DFT results

DD-RSH-CAM gives Sr replacing Al in ordered Sc$_{0.125}$Al$_{0.875}$N [Cm, monoclinic] (an ordered alloy, on the 2a site with 4 N neighbours at a mean 1.91 Å) (remark: this charge state isn't settled) a nearest-neighbour Sr–N distance, charge state 0 of 2.29 angstrom, an off-centre displacement of the Sr atom at charge 0 of 0.15 angstrom, a nearest-neighbour Sr–N distance, charge state -1 of 2.30 angstrom and an off-centre displacement of the Sr atom at charge -1 of 0.05 angstrom.